Calculated properties

Crystal, Space group, Case, Functional, Result
rhombohedral ordered Ga0.5Al0.5N, R3m, (01-18) facet, "HSE06, with the vacuum from r2SCAN+rVV10", ionisation energy by HSE06 6.53 eV; electron affinity by HSE06 at the most stable face 2.32 eV
rhombohedral Mg2HfB4, R-3m, -, r²SCAN, energy of formation -0.5 eV/atom